According to transition-state theory on r2SCAN+rVV10, NH3 adsorbed on a full inhibitor layer of (dimethylamino)trimethylsilane (bound by SiMe3(NMe2) → SiC5H14N* + ½ H2; 2.0 per nm²) on clean W(110) (1.48 nm² supercell, gas pressure 10 Pa) (remark: this method missed its lab check on layers' densities and losses; includes a rearrangement of the surface) has a log10 of the equilibrium fractional coverage by the intact molecule at 250 °C, ignoring reactions of -8.8.

At the r2SCAN+rVV10 level, atomic N adsorbed on fluorinated bixbyite Y2O3(111), with 3.1 bridging F per nm² (coverage 0.52 per nm²) (remark: a bond of the surface opens) shows a total Bader charge summed over the adsorbate atoms, net of nuclear charge of -0.71 e, an adsorption-induced change in vacuum level, ΔE_vac of 0.12 eV and an adsorbate magnetic moment, Hirshfeld spin analysis, magnitude of 0.54 μB.

According to HSE06-D3(BJ)//r2SCAN+rVV10, the etch step (*O)2SiF2 + COF2(g) → (*O)SiF3 + *OCOF (COF2 breaking the Si-O back bond) on (0001)-oriented α-quartz (SiO2) with 9.7 × 10¹⁴ geminal surface hydroxyls per cm² (1.44 nm² surface cell) has a calculated initial thin-slab band gap including surface states of 7.41 eV, a position of the slab's highest filled level prior to reaction, with the vacuum level set to zero of -9.11 eV, an energy of the lowest unoccupied state of the initial slab, referenced to vacuum of -1.70 eV and a calculated thin-slab band gap including surface states with the products adsorbed of 7.37 eV.

According to PBE0-D3(BJ)/SMD//B3LYP-D4 with no outer waters, the aqueous equilibrium [Cu(C6H4O2)(H2O)2] + C6H4O2²⁻ ⇌ [Cu(C6H4O2)2]²⁻ + 2 H2O (ligand, in any protonation state: catecholate) (remark: the same calculation in ωB97M-V/SMD missed its lab check; the method's mean absolute error on like measurements is 8.8 log units; a ligand is largely a radical, so the oxidation state is only formal) has a log K for binding at 25 °C of 28.7.

According to r²SCAN, the coherent twin boundary with (111) as the twin plane in germanium in Fd-3m, no. 227 (n-type, carrier concentration 2×10²⁰ cm⁻³) (remark: not checked against measurements) has a fault energy per unit area of 35.9 mJ/m².

At the r²SCAN level, an O atom (bonded to 3 In and 1 Ga; 2.95 Å from the defect) at an O vacancy (charge 0; the missing O was bonded to 2 In and 1 Ga; nearest metals Ga at 1.6 Å, In at 2.0 Å, In at 2.2 Å, Ga at 3.0 Å and In at 3.5 Å) in amorphous In-Ga oxide (In:Ga = 3:1) (remark: such values missed their lab check; a learned potential made the glass) shows a C_Q(¹⁷O) of 1.14 MHz and an asymmetry parameter η of the electric field gradient tensor of 0.32.

At the HSE06 level, an O dopant on a N site (ON) in beta-silicon nitride in P6_3/m, no. 176 (N site with 3 Si ligands, mean bond length 1.74 Å, net spin moment 1 μB when the charge is -2 and 0 μB when it is -3, metastable geometry at charge -2) (remark: it has rearranged away from the named sites; one charge is never the lowest (negative U); such energies were too low in their lab check) shows a vertical emission energy for radiative electron capture at charge state -2 of 1.20 eV, a vertical electron photoionization energy of the defect in charge state -3 of 3.08 eV, an E_em^vert (h⁺ capture, initial q = -3) of 2.69 eV and a vertical absorption energy for exciting a valence band electron to the defect at charge -2 of 4.56 eV.

According to harmonic transition-state theory on r2SCAN+rVV10//rev-vdW-DF2, Rh(PF3)3* dissociation into Rh(PF3)2* and PF3* on the Al/Rh-terminated RhAl(110) surface (remark: the same calculation in rev-vdW-DF2 missed its lab check on barriers) has a 200 °C forward rate constant, log10(k/s⁻¹) of 5.3, a 300 °C forward rate constant, log10(k/s⁻¹) of 6.5, a 400 °C forward rate constant, log10(k/s⁻¹) of 7.4 and a log10 of the reverse rate coefficient in s⁻¹ per surface site at 300 °C, for unit coverages of the reacting species of -0.5.

According to ωB97M-V with measured sublimation enthalpies and rev-vdW-DF2's formation energy of the solid, the reaction Ni(CH2CHCH2)Cp(g) + 2/3 Si3H8(g) → NiSi2(s) + 4 C2H2(g) + 11/3 H2(g) (remark: this method missed its lab check) has an enthalpy change of the reaction at 298 K of 5.16 eV.

At the DD-r2SCAN level, Sb on Hf's site in HfSiO4 in I41/amd (in its lowest form at each charge) (remark: not checked against measurements) shows a lowest principal value of the elastic dipole tensor for q = -1, E_F = E_VBM (positive = expansive) of 16.8 eV, an intermediate principal double-force moment of the defect (elastic dipole, positive = expansive), charge -1, Fermi level at the top of the valence band of 16.8 eV and a largest principal elastic dipole component, q = -1, Fermi level referenced to and set at the VBM (positive sign for lattice dilation) of 18.2 eV.

At the rev-vdW-DF2 level, Co-doped Ta(110) (one substitutional dopant, site 4.6 Å below the surface) (remark: a lower magnetic state may have been missed) shows a z(Co) − z(top atoms of clean surface) of -4.63 Å, a displacement Δr of Co from its nominal lattice site of 0.05 Å, a distance between Co and the closest Ta atom of 2.78 Å, a net charge on cobalt (Bader partitioning) of -0.82 e and a maximum host-atom displacement of 0.13 Å.

At the binary-encounter-Bethe (BEB) theory on Hartree-Fock orbitals with an ωB97M-V threshold level, gaseous Se(OH)(OEt) (name: ethoxo(hydroxo)selenium) (remark: not checked against measurements) shows a total electron impact ionisation cross-section at 10 eV of 0.253 Å², a total electron impact ionisation cross-section at 12 eV of 0.674 Å², a total electron impact ionisation cross-section at 15 eV of 1.60 Å², a total electron impact ionisation cross-section at 20 eV of 3.96 Å², a total electron impact ionisation cross-section at 30 eV of 7.75 Å² and a total electron impact ionisation cross-section at 50 eV of 11.1 Å².

At the r²SCAN level, migration of the H interstitial in trinickel aluminide in Pm-3m, no. 221 (remark: not checked against measurements; run without spin, though r2SCAN would give the crystal moments) shows an E_m (3D diffusion, without ZPE) of 1.15 eV and a ZPE-corrected migration barrier for 3D diffusion of 1.19 eV.

According to scalar-relativistic PBE0, the isolated neutral Mn–Au diatomic system (lowest-energy state found, with respect to the isolated atoms) (remark: not checked against measurements) has a V(r = 0.7 Å) of 742.8 eV, a V(r = 0.8 Å) of 427.0 eV, a V(r = 0.9 Å) of 255.5 eV, a V(r = 1 Å) of 157.5 eV, a V(r = 1.1 Å) of 99.38 eV and a V(r = 1.2 Å) of 64.28 eV.

According to HSE06-D3(BJ)//r2SCAN+rVV10, the reaction In* + F* + Hacac(g) → In(acac)* + HF(g) at a top In atom (originally bonded to 6 F) on InF3(01-12) slab (1.17 nm² surface cell) (remark: not checked against measurements) has a ΔE_rxn for the ligand-uptake step of -0.41 eV.

At the scalar-relativistic MP2 level, the isolated neutral Cd–Ta diatomic system (different orbitals for different spins, lowest state found) (remark: unlike r2SCAN's) shows a net number of unpaired electrons at 2.8 Å of 3.